First-principles data

Pt$_2$LaGeSb (P2$_1$/m, monoclinic)
functional: DFT-r2SCAN
PDOS(E$_F$) of lanthanum 5d orbitals per eV per atom of La: 0.45
PDOS(E$_F$) of lanthanum 4f orbitals per eV per atom of La: 0.10
PDOS(E$_F$) of platinum 5d orbitals per eV per atom of Pt: 0.25
PDOS(E$_F$) of germanium 4s orbitals per eV per atom of Ge: 0.082
PDOS(E$_F$) of germanium 4p orbitals per eV per atom of Ge: 0.22
PDOS(E$_F$) of antimony 5s orbitals per eV per atom of Sb: 0.029

InPt$_4$La$_2$Sb$_3$ (P$\bar{4}$m2, tetragonal)
functional: DFT-r2SCAN
PDOS(E$_F$) of antimony 5p orbitals per eV per atom of Sb: 0.26

HfCuZn2 (Cmcm)
functional: DFT-r2SCAN
PDOS(E$_F$) of hafnium 5d orbitals per eV per atom of Hf: 1.42
PDOS(E$_F$) of copper 3d orbitals per eV per atom of Cu: 0.15
PDOS(E$_F$) of zinc 3d orbitals per eV per atom of Zn: 0.018

Ga$_2$Mg$_3$Ba$_4$ (C2/m, monoclinic)
functional: DFT-r2SCAN
PDOS(E$_F$) of barium 5d orbitals per eV per atom of Ba: 0.84
PDOS(E$_F$) of gallium 4s orbitals per eV per atom of Ga: 0.025
PDOS(E$_F$) of gallium 4p orbitals per eV per atom of Ga: 0.64

SnBi$_2$Ag$_3$Te$_6$ (C2/m, monoclinic)
functional: r2SCAN+rVV10
PDOS(E$_F$) of tellurium 5p orbitals per eV per atom of Te: 0.23

Al$_4$ZrSc$_5$ (P4/mmm, tetragonal)
functional: DFT-r2SCAN
PDOS(E$_F$) of scandium 3d orbitals per eV per atom of Sc: 0.70
PDOS(E$_F$) of zirconium 4d orbitals per eV per atom of Zr: 1.10
PDOS(E$_F$) of aluminum 3p orbitals per eV per atom of Al: 0.19

Nb$_4$Ba$_3$O$_{12}$ (Im$\bar{3}$m, cubic)
functional: DFT-r2SCAN
PDOS(E$_F$) of barium 5d orbitals per eV per atom of Ba: 0.025
PDOS(E$_F$) of niobium 4d orbitals per eV per atom of Nb: 0.79
PDOS(E$_F$) of oxygen 2p orbitals per eV per atom of O: 0.034

CuIr$_3$Hf$_4$ (Pmm2, orthorhombic)
functional: DFT-r2SCAN
PDOS(E$_F$) of hafnium 5d orbitals per eV per atom of Hf: 0.68
PDOS(E$_F$) of iridium 5d orbitals per eV per atom of Ir: 0.20
PDOS(E$_F$) of copper 3d orbitals per eV per atom of Cu: 0.067

Ni$_4$Co$_3$Zr$_2$ (Fmmm, orthorhombic)
functional: DFT-r2SCAN
PDOS(E$_F$) of zirconium 4d orbitals per eV per atom of Zr: 0.53
PDOS(E$_F$) of cobalt 3d orbitals per eV per atom of Co: 0.62
PDOS(E$_F$) of nickel 3d orbitals per eV per atom of Ni: 0.43

Sn$_2$Ag$_2$Sr (I4/mmm, tetragonal)
functional: DFT-r2SCAN
PDOS(E$_F$) of strontium 4d orbitals per eV per atom of Sr: 0.28
PDOS(E$_F$) of silver 4d orbitals per eV per atom of Ag: 0.066
PDOS(E$_F$) of tin 5s orbitals per eV per atom of Sn: 0.043
PDOS(E$_F$) of tin 5p orbitals per eV per atom of Sn: 0.46

InAu$_4$Y$_2$Ca (R$\bar{3}$m, rhombohedral)
functional: DFT-r2SCAN
PDOS(E$_F$) of calcium 3d orbitals per eV per atom of Ca: 0.27
PDOS(E$_F$) of yttrium 4d orbitals per eV per atom of Y: 0.77
PDOS(E$_F$) of gold 5d orbitals per eV per atom of Au: 0.068
PDOS(E$_F$) of indium 5s orbitals per eV per atom of In: 0.028
PDOS(E$_F$) of indium 5p orbitals per eV per atom of In: 0.54

SnZnMg$_2$Sr (I4mm, tetragonal)
functional: DFT-r2SCAN
PDOS(E$_F$) of strontium 4d orbitals per eV per atom of Sr: 0.42
PDOS(E$_F$) of zinc 3d orbitals per eV per atom of Zn: 0.005
PDOS(E$_F$) of tin 5s orbitals per eV per atom of Sn: 0.021
PDOS(E$_F$) of tin 5p orbitals per eV per atom of Sn: 0.40

Ir$_3$RuLa$_2$Si$_4$ (P$\bar{4}$m2, tetragonal)
functional: DFT-r2SCAN
PDOS(E$_F$) of lanthanum 5d orbitals per eV per atom of La: 0.43
PDOS(E$_F$) of lanthanum 4f orbitals per eV per atom of La: 0.063
PDOS(E$_F$) of ruthenium 4d orbitals per eV per atom of Ru: 0.38
PDOS(E$_F$) of iridium 5d orbitals per eV per atom of Ir: 0.18
PDOS(E$_F$) of silicon 3p orbitals per eV per atom of Si: 0.14

Bi$_3$O$_3$S (R$\bar{3}$, rhombohedral)
functional: DFT-r2SCAN
PDOS(E$_F$) of bismuth 6s orbitals per eV per atom of Bi: 0.034
PDOS(E$_F$) of bismuth 6p orbitals per eV per atom of Bi: 0.35
PDOS(E$_F$) of oxygen 2p orbitals per eV per atom of O: 0.11
PDOS(E$_F$) of sulfur 3p orbitals per eV per atom of S: 0.056

MoNb$_4$Ge$_3$ (I4/mcm, tetragonal)
functional: DFT-r2SCAN
PDOS(E$_F$) of niobium 4d orbitals per eV per atom of Nb: 0.81
PDOS(E$_F$) of molybdenum 4d orbitals per eV per atom of Mo: 0.88
PDOS(E$_F$) of germanium 4s orbitals per eV per atom of Ge: 0.013
PDOS(E$_F$) of germanium 4p orbitals per eV per atom of Ge: 0.13

Au$_2$MgCa (R$\bar{3}$m, rhombohedral)
functional: DFT-r2SCAN
PDOS(E$_F$) of calcium 3d orbitals per eV per atom of Ca: 0.43
PDOS(E$_F$) of gold 5d orbitals per eV per atom of Au: 0.042